{"compound": "CaCoNi2Ga4", "space_group": "R-3m", "system": "under biaxial strain of -0.75% in the (10-10) plane", "method": "GGA-PBEsol", "remark": "doubtful: the average over energy may be far from the value at the Fermi level itself, and can even change the other way", "density of states within about 0.2 eV of the Fermi energy [states/eV per atom]": 0.547}
{"compound": "LaZn4", "space_group": "Cmcm", "system": "+5.4% [001]/[100] shear strain", "method": "vdW-DF", "density of states within about 0.2 eV of the Fermi energy [states/eV per atom]": 0.639}
{"compound": "TiCo2B4", "space_group": "Immm", "method": "PBEsol+SOC", "density of states within about 0.2 eV of the Fermi energy [states/eV per atom]": 0.452}
{"compound": "SrPtTl6", "space_group": "P4/mmm", "method": "AM05", "density of states within about 0.2 eV of the Fermi energy [states/eV per atom]": 0.385}
{"compound": "TaPdHg2", "space_group": "P4/mmm", "method": "r²SCAN", "density of states within about 0.2 eV of the Fermi energy [states/eV per atom]": 1.042, "avg. Fermi velocity v_F [10⁵ m/s]": 3.324}
{"compound": "Cu2MnF6", "space_group": "C2/m", "method": "MGGAC", "density of states within about 0.2 eV of the Fermi energy [states/eV per atom]": 0.745, "spin polarization P close to the Fermi level [%]": -50.81, "largest single-site spin moment (m_max) [μ_B]": 3.989}
{"compound": "Pt4Ni5", "space_group": "I4/mmm", "system": "(001) plane strained biaxially by +1.6%, remaining dimensions unchanged", "method": "BEEF-vdW", "density of states within about 0.2 eV of the Fermi energy [states/eV per atom]": 1.572, "spin polarization P close to the Fermi level [%]": -61.11, "largest single-site spin moment (m_max) [μ_B]": 0.791}
{"compound": "NiPdSi2", "space_group": "Pmc2_1", "method": "LDA", "remark": "doubtful: the average over energy may be far from the value at the Fermi level itself, and can even change the other way", "density of states within about 0.2 eV of the Fermi energy [states/eV per atom]": 0.250}